Formula & Space group & System & Theory & Result & experiment \\
\hline
ordered Mg$_{0.5}$Cd$_{0.5}$S & P3m1 & +3% uniaxial strain along [11-20] & PBE+D4 & E$_{strain}$ 2.915 meV per atom; uniaxial stress (+ tensile, − compressive) 1.354 GPa & - \\
BaMnSb$_2$ & I4/mmm & at 3 GPa & PBEsol & a-axis lattice constant 4.308 Å; c-axis lattice parameter 23.40 Å; ρ 6.666 g/cm3; mean distance to the closest neighbouring atom 2.949 Å; minimum first-shell coordination distance d$_{min}$ of Sb 2.655 Å; longest Sb bond length in the first coordination shell 3.046 Å & BaMnSb2 (D023, I4/mmm) at ambient pressure: a = 4.53, c = 24.34 Å \\
Ga$_2$Pb & P$\bar{3}$m1 & - & PBEsol & theoretical band gap 0.00 eV & - \\
vacancy-ordered double perovskite Rb$_2$SnBr$_6$ & Fm$\bar{3}$m & -1.5% biaxial strain in the (001) plane & r2SCAN & ρ 4.172 g/cm3; mean distance to the closest neighbouring atom 2.869 Å; minimum first-shell coordination distance d$_{min}$ of Rb 3.746 Å; longest Rb bond length in the first coordination shell 3.803 Å; lattice strain Δd/d$_0$ of the (001) planes 1.522 % & - \\
PtNi$_7$Ge$_7$Si & Cm & -0.8% biaxial strain in the (001) plane & PBEsol & a-axis lattice constant 11.44 Å; b-axis lattice constant 6.853 Å; c-axis lattice parameter 5.411 Å; ρ 8.944 g/cm3; mean distance to the closest neighbouring atom 2.329 Å; minimum first-shell coordination distance d$_{min}$ of Ge 2.310 Å & - \\
Cu$_2$InGaO$_4$ & P$\bar{3}$m1 & +2.4% biaxial strain in the (0001) plane & GW (G0W0 from PBEsol) & theoretical band gap 1.35 eV & - \\
K2GeF6 & P-3m1 & +1.5% uniaxial strain along [0001] & HSE06@PBE & theoretical smallest direct gap 8.468 eV & - \\
GeSi$_2$C$_2$Sn & Cm & +0.75% biaxial strain in the (100) plane & PET-OMat-S (machine-learned potential) & E$_{strain}$ 1.413 meV per atom; mean in-plane stress σ$_∥$ (positive = tensile) 1.922 GPa & - \\